Computed values

Pd2Au8Zn (space group C2/m) | r²SCAN | imaginary dielectric function ε2 (interband only) at 0.5 eV: 45 | imaginary dielectric function ε2 (interband only) at 0.75 eV: 14 | imaginary dielectric function ε2 (interband only) at 1 eV: 8.9 | imaginary dielectric function ε2 (interband only) at 1.25 eV: 9.8 | imaginary dielectric function ε2 (interband only) at 1.5 eV: 12 | imaginary dielectric function ε2 (interband only) at 2 eV: 12
Ba2RhPd3Bi4 (space group P-4m2) | r2SCAN+rVV10 | imaginary dielectric function ε2 (interband only) at 0.5 eV: 55 | imaginary dielectric function ε2 (interband only) at 0.75 eV: 35 | imaginary dielectric function ε2 (interband only) at 1 eV: 31 | imaginary dielectric function ε2 (interband only) at 1.25 eV: 19 | imaginary dielectric function ε2 (interband only) at 1.5 eV: 11 | imaginary dielectric function ε2 (interband only) at 2 eV: 8.1
Sc3HfAl8 (space group R3m) | r²SCAN | imaginary dielectric function ε2 (interband only) at 3 eV: 13 | imaginary dielectric function ε2 (interband only) at 5 eV: 10
MnCoRuGe (space group F-43m) | r²SCAN | imaginary dielectric function ε2 (interband only) at 3 eV: 25 | imaginary dielectric function ε2 (interband only) at 5 eV: 9.6